Computed values

SnGe2Si3N8 (Pm), at 5 GPa
functional: r2SCAN
frequency of the lowest Γ-point optical mode (negative values denote imaginary frequencies): 83.73 cm-1
relative permittivity ε$_r$ (electronic contribution, averaged over directions): 4.556
zero-frequency electronic refractive index (directional average): 2.135

half-Heusler YPtBi, +1.6% uniaxial strain along [001]
functional: LDA
frequency of the lowest Γ-point optical mode (negative values denote imaginary frequencies): 121.9 cm-1

Co$_2$P (Fm$\bar{3}$m)
functional: PBEsol
frequency of the lowest Γ-point optical mode (negative values denote imaginary frequencies): 310.2 cm-1

Hg$_2$ZnTe$_3$ (I$\bar{4}$m2)
functional: PET-MAD-S 1.6 (machine-learned potential)
frequency of the lowest Γ-point optical mode (negative values denote imaginary frequencies): 22.47 cm-1

Ge2Si (C2/m), at 4 GPa
functional: PBE
frequency of the lowest Γ-point optical mode (negative values denote imaginary frequencies): 80.72 cm-1

B2 CoGa (Pm-3m), -1.5% biaxial strain in the (001) plane
functional: r2SCAN
remark: doubtful: differences from other cells or methods may come from unequal k-meshes, smearings or other settings
frequency of the lowest Γ-point optical mode (negative values denote imaginary frequencies): 244.7 cm-1

SnSi$_3$C$_4$ (P$\bar{4}$3m), +1% biaxial strain in the (111) plane, other dimensions held
functional: PBEsol
frequency of the lowest Γ-point optical mode (negative values denote imaginary frequencies): 216.7 cm-1
relative permittivity ε$_r$ (electronic contribution, averaged over directions): 8.083
zero-frequency electronic refractive index (directional average): 2.843

TaPd$_3$ (Pm$\bar{3}$m), on the lattice of TaRh3
functional: PBEsol
frequency of the lowest Γ-point optical mode (negative values denote imaginary frequencies): 132.1 cm-1

Cu$_2$GaAlO$_4$ (P$\bar{3}$m1)
functional: PBEsol
frequency of the lowest Γ-point optical mode (negative values denote imaginary frequencies): 60.92 cm-1

TaNb2C3 (Immm)
functional: r2SCAN
frequency of the lowest Γ-point optical mode (negative values denote imaginary frequencies): 126.0 cm-1

PbSnSTe (Pmmn), +1.2% uniaxial strain along [001]
functional: PBE
frequency of the lowest Γ-point optical mode (negative values denote imaginary frequencies): -55.00 cm-1

K$_2$TaNbO$_6$ (Fm$\bar{3}$m)
functional: PBE
frequency of the lowest Γ-point optical mode (negative values denote imaginary frequencies): -158.2 cm-1
relative permittivity ε$_r$ (electronic contribution, averaged over directions): 5.981
zero-frequency electronic refractive index (directional average): 2.446
Δn (n$_e$ − n$_o$): 0.000
observed: KTa0.5Nb0.5O3 (alloy): refractive index = 2.275 (film, at 488 nm)

TiTaC$_2$ (P4/mmm), +1% uniaxial strain along [100]
functional: PBEsol
frequency of the lowest Γ-point optical mode (negative values denote imaginary frequencies): 239.3 cm-1

FeP$_2$ (Pnnm), on the lattice of FeAs2
functional: r2SCAN
frequency of the lowest Γ-point optical mode (negative values denote imaginary frequencies): 161.7 cm-1

TaSbBr, 2D slab
functional: r2SCAN
frequency of the lowest Γ-point optical mode (negative values denote imaginary frequencies): 76.88 cm-1

CsK$_4$ (C2/m)
functional: r2SCAN
frequency of the lowest Γ-point optical mode (negative values denote imaginary frequencies): 19.86 cm-1

In$_2$Ga$_3$AlN$_6$ (Pm)
functional: PET-OMat-S (machine-learned potential)
frequency of the lowest Γ-point optical mode (negative values denote imaginary frequencies): 91.54 cm-1

ZnGeN$_2$ (P3m1), +2.25% biaxial strain in the (0001) plane
functional: PBE+D3(BJ)
frequency of the lowest Γ-point optical mode (negative values denote imaginary frequencies): 126.7 cm-1

SnZrTi$_2$O$_8$ (P$\bar{4}$m2)
functional: MACE-MPA-0 (machine-learned potential)
frequency of the lowest Γ-point optical mode (negative values denote imaginary frequencies): -138.5 cm-1

TiSiC2 (R3m)
functional: PET-MAD-S 1.6 (machine-learned potential)
frequency of the lowest Γ-point optical mode (negative values denote imaginary frequencies): 196.1 cm-1

Mg$_2$Cd$_3$Zn$_3$O$_8$ (P3m1)
functional: SevenNet-0 (machine-learned potential)
frequency of the lowest Γ-point optical mode (negative values denote imaginary frequencies): 28.57 cm-1

LaHfFe4Si4 (C2/m)
functional: SevenNet-0 (machine-learned potential)
frequency of the lowest Γ-point optical mode (negative values denote imaginary frequencies): 78.72 cm-1

zinc blende ZnS (F-43m), +2% biaxial strain in the (001) plane
functional: LDA
frequency of the lowest Γ-point optical mode (negative values denote imaginary frequencies): 280.6 cm-1
relative permittivity ε$_r$ (electronic contribution, averaged over directions): 6.146
zero-frequency electronic refractive index (directional average): 2.479
observed: unstrained ZnS (F-43m): refractive index = 2.26 (infrared ATR crystal); unstrained ZnS (cubic, F-43m): electronic permittivity = 5.13

Ge$_2$SSe, 2D slab, +2% uniaxial strain in its plane, at right angles to a shortest lattice vector, other dimensions held
functional: CHGNet 0.3.0 (machine-learned potential)
remark: doubtful: it relaxed to a cell whose proportions differ from the given one's by over 8%
frequency of the lowest Γ-point optical mode (negative values denote imaginary frequencies): 59.02 cm-1

SnPb$_2$Ge$_3$ (I$\bar{4}$m2)
functional: PET-OMat-S (machine-learned potential)
frequency of the lowest Γ-point optical mode (negative values denote imaginary frequencies): 35.42 cm-1

LuSc$_3$O$_6$ (R3)
functional: MACE-MPA-0 (machine-learned potential)
frequency of the lowest Γ-point optical mode (negative values denote imaginary frequencies): 152.8 cm-1

ScAsSe$_2$Te, 2D slab
functional: PET-OMAD-S (machine-learned potential)
frequency of the lowest Γ-point optical mode (negative values denote imaginary frequencies): 46.41 cm-1

Ge$_3$Si$_3$N$_8$ (C2)
functional: SevenNet-0 (machine-learned potential)
frequency of the lowest Γ-point optical mode (negative values denote imaginary frequencies): 170.2 cm-1

A-type La$_2$O$_3$, +1.5% biaxial strain in the (0001) plane
functional: PBEsol
frequency of the lowest Γ-point optical mode (negative values denote imaginary frequencies): 103.9 cm-1
relative permittivity ε$_r$ (electronic contribution, averaged over directions): 4.895
zero-frequency electronic refractive index (directional average): 2.212
Δn (n$_e$ − n$_o$): -0.002
observed: unstrained La2O3 (P-3m1): electronic permittivity = 4 (from refractive index squared), refractive index = 1.89 (at 2000 nm)

MoWO$_5$ (I4mm)
functional: PET-OMat-S (machine-learned potential)
frequency of the lowest Γ-point optical mode (negative values denote imaginary frequencies): -56.93 cm-1

HfZr (P$\bar{6}$m2)
functional: MACE-MPA-0 (machine-learned potential)
frequency of the lowest Γ-point optical mode (negative values denote imaginary frequencies): 66.34 cm-1

Mg2SnGeO6 (R3)
functional: PBE
frequency of the lowest Γ-point optical mode (negative values denote imaginary frequencies): 163.1 cm-1